Simulation summary

[DFT (PBEsol)] alpha-MnO2(110) surface, 6.9 Å slab (remark: not the ground state): max. atomic spin moment m_s = 2.561 μB
[vdW-DF] orthorhombic YFeO3 (space group Pnma, orthorhombic): theoretical band-gap energy = 0.0 eV; vs expt.: band gap = 2.58 eV
[r2SCAN+rVV10] MnNiS4 (space group C2/m), sheet, 1 layer: E_form = -0.6 eV atom⁻¹
[DFT (PBEsol)] Hf3NbC4 (space group Cmmm), neutral C vacancy (next to 5 Hf and 1 Nb), 32-atom cell: density of states N(E) averaged over approximately E_F ± 0.4 eV = 0.231 states/eV per atom
[SevenNet-l3i5 (machine-learned potential)] Au2Cu8Si (space group C2/m, monoclinic): bulk modulus B = 141 GPa
[r2SCAN+D3(BJ)-ATM] MgZrO3 (space group R-3, rhombohedral), substitutional Al on the Mg site, site fraction 1/8: M_tot per cell = 1 μB, max. atomic spin moment m_s = 0.166 μB
[HSE06+D3(BJ)] ordered W0.75Mo0.25S1.25Te0.75 (space group Pm, monoclinic): theoretical energy of the lowest unoccupied state relative to the highest occupied state = 0.279 eV
[DFT-LDA] ScMnAsO (space group P4/nmm), neutral Mn vacancy, 32-atom cell (remark: doubtful): M_tot per cell = 21.86 μB
[PET-MAD-S 1.6+D3(BJ) (machine-learned potential)] BiSF (space group P63mc), (11-20) surface, 6.0 Å film: surface energy per unit area = 0.6 J/m²
[MS-PBEl] TiNbNi2Si4 (space group P4mm): theoretical band-gap energy = 0.0 eV
[r2SCAN meta-GGA] ordered GaSb0.75As0.25 (space group Cm, monoclinic): volume per atom = 27 Å3/atom
[DFT (PBEsol)] Ba2DyNbO6 (space group Fm-3m, cubic): density of states N(E) averaged over approximately E_F ± 0.4 eV = 0.455 states/eV per atom, near-E_F spin polarization = -99.90 %, max. atomic spin moment m_s = 4.831 μB
[r2SCAN meta-GGA] Na3CrSiCO7 (space group P21/m, monoclinic): bulk modulus B = 83 GPa
[r2SCAN meta-GGA] SrSn2Te3(010) surface (space group C2/m, monoclinic), 6.8 Å slab: surface energy per unit area = 0.6 J/m²
[DFT (PBEsol)] Ta2Ru (space group P4/mmm), (101) surface, 12.1 Å film: electron work function = 4.3 eV
[r2SCAN meta-GGA] ordered HgSe0.4Te0.6 (space group Imm2, orthorhombic): crystal density = 7.747 g/cc, average nearest-neighbour interatomic distance = 2.750 Å, lattice parameter a = 4.548 Å, b-axis length = 22.70 Å, lattice constant c = 6.409 Å, average bond length from Hg to its 4 closest atoms = 2.783 Å
[DFT (PBEsol)] TiPd7 (space group I4/mmm): wavenumber of the lowest-lying optical phonon at the Brillouin zone centre (negative if imaginary) = 109.7 cm^-1
[vdW-DF2] NiCu4(101) surface (space group I4/mmm, tetragonal), 9.9 Å slab: theoretical band-gap energy = 0.0 eV; vs expt.: bulk Cu0.8Ni0.2 (alloy): band gap = 0 eV (metallic, no gap)
[r2SCAN meta-GGA] MgPtPdAg (space group Pmmm, orthorhombic), neutral Pt vacancy, 32-atom supercell: density of states N(E) averaged over approximately E_F ± 0.4 eV = 0.349 states/eV per atom
[HSE06 hybrid DFT] CoAl6Ge2(10-10) surface (space group P-62m, hexagonal), 11.5 Å slab: electron work function = 3.9 eV
[HSE06 hybrid DFT] ilmenite-type MgGeO3, substitutional S on the O site, x_S = 4.17%: lattice parameter a = 4.991 Å, lattice constant c = 13.97 Å, average of the 4 shortest interatomic distances from the doping site = 2.254 Å, relative variation of the volume per atom = 3.872 %
[TASK] Cu2Al2S3Se (space group C2), Co substituting for Cu, 1 in 8: M_tot per cell = 2 μB, max. atomic spin moment m_s = 1.899 μB
[DFT (PBEsol)] Sr2CdBi2 (space group Cmc21, orthorhombic): E_form = -0.7 eV atom⁻¹
[DFT (PBEsol)] Y3Ag2Al (space group P-3m1, trigonal), neutral Y antisite on the Al site, 36-atom supercell: density of states N(E) averaged over approximately E_F ± 0.4 eV = 0.957 states/eV per atom
[r2SCAN+SOC] SrPd2Ga (space group P63/mmc): density of states N(E) averaged over approximately E_F ± 0.4 eV = 0.434 states/eV per atom
[r2SCAN meta-GGA] CoNi3(11-20) surface (space group R-3m, rhombohedral), 3.7 Å slab: surface energy per unit area = 2.5 J/m²
[DFT (PBEsol)] CaBiO2I (space group Cmcm), (110) surface, 20.9 Å film: ionisation energy = 5.2 eV
[HSE12s] RuNi2Cu2Al5, (110) film, about 8 Å thick (on the ordered crystal's own axes), with In for the outermost Al: theoretical band-gap energy = 0.0 eV
[r2SCAN meta-GGA] HoB12 (space group Fm-3m), (001) surface, 7.4 Å film (remark: doubtful): density of states N(E) averaged over approximately E_F ± 0.2 eV = 0.322 states/eV per atom, near-E_F spin polarization = -12.01 %
[SG4] NiAlGe(110) surface (space group F-43m, cubic), 9.9 Å slab (remark: doubtful: it includes the strain energy of another functional's geometry): surface energy per unit area = 1.6 J/m²
[r2SCAN meta-GGA] Ti4AgZn (space group P4/mmm, tetragonal): density of states N(E) averaged over approximately E_F ± 0.2 eV = 0.644 states/eV per atom
[WC] VW3 (space group Fm-3m), (110) surface, 4.4 Å film (remark: doubtful): density of states N(E) averaged over approximately E_F ± 0.2 eV = 1.216 states/eV per atom